We ran PET-OMat-S (machine-learned potential) on Ga3InP4 (P3m1, No. 156) (remark: without LO-TO splitting) and found that its ω_max(Γ) is 366 cm⁻¹.

When Mg4La2AlInO2 (I4/mmm) is calculated with r2SCAN (remark: without LO-TO splitting), the ω_max(Γ) is 437 cm⁻¹.

We ran HSE06 on D022 VPt3 (I4/mmm) (+2% biaxial strain in the (100) plane) (remark: without LO-TO splitting) and found that its ω_max(Γ) is 206 cm⁻¹.

When AlIn2N2As (P3m1, No. 156) is calculated with PET-OMat-S (machine-learned potential) (remark: without LO-TO splitting), the ω_max(Γ) is 693 cm⁻¹.

We ran LDA on In2Rb (Imma, No. 74) (remark: without LO-TO splitting) and found that its ω_max(Γ) is 128 cm⁻¹.

We ran PBEsol on GaTi6As2 (P-62m, No. 189) (remark: without LO-TO splitting) and found that its ω_max(Γ) is 343 cm⁻¹.

We ran PET-OMat-S (machine-learned potential) on Ti3Sn (Pm-3n) (remark: without LO-TO splitting) and found that its ω_max(Γ) is 297 cm⁻¹.

When As3AlN3Sb (Cm, No. 8) is calculated with PBEsol (remark: without LO-TO splitting), the ω_max(Γ) is 745 cm⁻¹.

When φ-AgIn2 (I4/mcm) (-4.5% biaxial strain in the (110) plane) is calculated with LDA (remark: without LO-TO splitting), the ω_max(Γ) is 246 cm⁻¹.

We ran r2SCAN+rVV10 on MoZrSe4 (C2/m, No. 12) (remark: without LO-TO splitting) and found that its ω_max(Γ) is 255 cm⁻¹.

When W2ZrTa3 (P4/mmm, No. 123) (on the lattice of Ta3NbW2) is calculated with PET-OMat-S (machine-learned potential) (remark: without LO-TO splitting), the ω_max(Γ) is 195 cm⁻¹.

We ran PET-OMAD-S (machine-learned potential) on L12 SnNi3 (+1.6% uniaxial strain along [001], other dimensions held) (remark: without LO-TO splitting) and found that its ω_max(Γ) is 251 cm⁻¹.